Simulation summary

Crystal & Space group & System & Theory & Average DOS within approximately ±0.2 eV of the Fermi level [states/eV per atom] \\
\hline
Y2NBi & P4/nmm & [100], [001] shear strain component = +4.5% & rMS-RPBEl & 0.082 \\